First-principles data

Ca3AuAl3Ge2 (space group P31m), neutral Ge-on-Ca antisite, 27-atom cell; v2-sregTM; density of states within about 0.4 eV of the Fermi energy: 0.217 states/eV per atom
NiLi₂O₂, slab model of the (0001) surface, thickness ≈ 10 Å; DFT-LDA; maximum site-projected spin moment: 1.489 μ_B
L12 Co₃Ta (space group Pm-3m), Cr replacing Co (Cr(Co)), 1-in-24 replacement; r2SCAN meta-GGA (remark: doubtful: the cells may be in different spin or electronic states, so their differences needn't come from the stated change); density of states within about 0.4 eV of the Fermi energy: 0.679 states/eV per atom
Zn₆AgPt₅ (010) (space group Cmmm), 12.0 Å thick film; r2SCAN meta-GGA; calculated electronic band gap: 0.00 eV
EuC2 (space group I4/mmm), neutral Eu vacancy, 24-atom cell; HSE06 hybrid DFT; density of states within about 0.4 eV of the Fermi energy: 0.374 states/eV per atom; spin polarisation in the vicinity of the Fermi level: 91.35 %; net μ_spin per cell: 46.91 μ_B; maximum site-projected spin moment: 6.617 μ_B
IrLa (space group P6₃/mmc); HSE06 hybrid DFT; calculated electronic band gap: 0.00 eV
Y3PtPd2In3 (space group P31m); GGA-PBEsol; density of states within about 0.4 eV of the Fermi energy: 0.638 states/eV per atom
TaVGe (space group P-62m); GGA-PBEsol; mean atomic volume: 15.0 Å³ per atom